With optB88-vdW, we obtain for Ga2AlP2As (I4/mmm) an average DOS within approximately ±0.2 eV of the Fermi level of 0.491 states/eV per atom.
Calculations on CaSn2Te3 (P-3m1) with r2SCAN meta-GGA yield a theoretical smallest valence-to-conduction band gap at the same k-point of 0.815 eV.
Calculations on Ga5Al2P4Sb3 (R3m) (+2.4% biaxial strain in the (10-10) plane) with DFT (PBEsol) yield a strain-induced change in total energy of 10.52 meV/atom and an average of the two in-plane principal stresses (tension taken as positive) of 2.969 GPa.
With PET-OMat-S (machine-learned potential), we obtain for ZrV2N (P4/nmm) a c44 of 46.18 GPa and a Voigt-Reuss-Hill Poisson ratio ν_VRH of 0.327.
Calculations on HfCuIn (P-62m) (ε_biax = +1% in the (0001) plane) with r2SCAN-L yield an average DOS within approximately ±0.2 eV of the Fermi level of 0.384 states/eV per atom, a strain-induced change in total energy of 1.605 meV/atom and an average of the two in-plane principal stresses (tension taken as positive) of 1.459 GPa.
Calculations on RbZrBr3 (P6_3/mmc) with DFT-LDA yield an average DOS within approximately ±0.2 eV of the Fermi level of 0.550 states/eV per atom.
Calculations on ZnSnAsP (I2_12_12_1) (+3.6% uniaxial deformation along [100]) with M06-SX yield a theoretical smallest valence-to-conduction band gap at the same k-point of 1.150 eV.
With DSH, we obtain for NaBaOH (P4/nmm) a theoretical E_gap of 4.24 eV.